{"formula": "rhombohedral Sc₃InO₆", "sg": "R3, rhombohedral", "case": "(0001) in-plane biaxial strain of -2%", "xc": "PBE", "lattice parameter a [Å]": 5.309, "length of lattice vector c [Å]": 14.78, "volumetric mass density [g/cm^3]": 4.772, "average nearest-neighbour interatomic distance [Å]": 2.064, "shortest Sc–neighbor distance in the first coordination shell [Å]": 2.050, "maximum first-shell bond length around scandium [Å]": 2.210}
{"formula": "hexagonal GaInCu₂O₄", "sg": "P6̄m2, hexagonal", "case": "+1.5% [0001] uniaxial strain", "xc": "PBE0", "computed smallest valence-to-conduction band gap at the same k-point [eV]": 3.326}
{"formula": "tetragonal ZrAl₂SrO₆", "sg": "I4̄2m, tetragonal", "xc": "r²SCAN", "cell volume per atom [Å³/atom]": 10.1}
{"formula": "trigonal W₂SeTe₃", "sg": "P3m1, trigonal", "xc": "GW (G0W0@PBE)", "computed E_gap [eV]": 1.01}
{"formula": "BiSbSe₃", "case": "2D form, in-plane εxx = εyy = +2%", "xc": "r²SCAN", "strain energy per atom [meV atom⁻¹]": 6.346, "average in-plane stress (tensile positive) [N/m]": 1.724}
{"formula": "trigonal YLaO₃", "sg": "P3̄m1, trigonal", "case": "(0001) in-plane biaxial strain of +3.6%", "xc": "r²SCAN", "strain energy per atom [meV atom⁻¹]": 25.27, "direction-averaged in-plane stress σip (positive for tension) [GPa]": 7.069}
{"formula": "orthorhombic NiHfGe₂Si₂", "sg": "F222, orthorhombic", "xc": "PBE", "volumetric mass density [g/cm^3]": 7.702, "average nearest-neighbour interatomic distance [Å]": 2.687, "lattice parameter a [Å]": 5.038, "lattice constant b [Å]": 8.175, "length of lattice vector c [Å]": 9.185, "average Hf-site bond length (10 nearest neighbors) [Å]": 2.771}
{"formula": "trigonal Zn₅PbSeTe₅", "sg": "P3m1, trigonal", "xc": "PET-MAD-S 1.6 (machine-learned potential)", "remark": "without LO-TO splitting", "top zone-centre optical mode [cm^-1]": 206}
{"formula": "rhombohedral AlBiO₃", "sg": "R3m, rhombohedral", "case": "under 5 GPa pressure", "xc": "PBEsol+D3(BJ)", "hole conductivity effective mass (directional harmonic mean) [m₀]": 1.384}
{"formula": "tetragonal Mo₃Nb₃C₄", "sg": "P4mm, tetragonal", "case": "(001) in-plane biaxial strain of -0.8%", "xc": "r²SCAN", "ε⊥ (normal to the (001) plane) [%]": 0.499}
{"formula": "monoclinic GaIn₃P₂As₂", "sg": "Cm, monoclinic", "case": "(001) in-plane biaxial strain of +1.5%", "xc": "PET-OMAD-S (machine-learned potential)", "strain energy per atom [meV atom⁻¹]": 3.604, "direction-averaged in-plane stress σip (positive for tension) [GPa]": 1.485}
{"formula": "rhombohedral Ru₄SiGe₃", "sg": "R3, rhombohedral", "xc": "PBEsol", "bulk modulus K [GPa]": 203}
{"formula": "orthorhombic ZnMnV", "sg": "Ama2, orthorhombic", "xc": "PET-OMat-S (machine-learned potential)", "lowest optical phonon frequency at Γ (imaginary shown as negative) [cm^-1]": 53.40}
{"formula": "trigonal ZnMgTe₂", "sg": "P3m1, trigonal", "xc": "PBE", "E_f [eV atom⁻¹]": -0.66}
{"formula": "tetragonal SnCdSTe", "sg": "P4/mmm, tetragonal", "case": "under 4 GPa pressure", "xc": "r²SCAN", "cell volume per atom [Å³/atom]": 24.9}
{"formula": "orthorhombic NiIn₂F₅", "sg": "Cmcm, orthorhombic", "xc": "PBE+U", "lattice parameter a [Å]": 9.662, "lattice constant b [Å]": 5.897, "length of lattice vector c [Å]": 8.386}